We ran PET-OMat-S (machine-learned potential) on Ca₂Pb₃SnSb₂ (space group P4̄m2) and found that its K0 is 38 GPa.
When beta-magnesium chloride is calculated with PET-MAD-S 1.6+D3(BJ) (machine-learned potential), the K0 is 26 GPa.
We ran MACE-MPA-0 (machine-learned potential) on MgGeSn₂O₆ (space group R3) and found that its K0 is 126 GPa.
When InGaSeTe (space group P3m1) is calculated with PBE+D3(BJ), the K0 is 28 GPa.
We ran SevenNet-0 (machine-learned potential) on HfZrGe₂O₈ (space group I4̄) and found that its K0 is 208 GPa.
We ran PET-OMat-S (machine-learned potential) on Al₄GaB₇N₁₂ (space group P3m1) and found that its K0 is 256 GPa.
We ran EAM (force field) on TiTaW₂ (space group Cmm2) and found that its K0 is 204 GPa.
When AlGa₃As₄ (space group Pm3̄m) is calculated with PET-MAD-S 1.6 (machine-learned potential), the K0 is 83 GPa.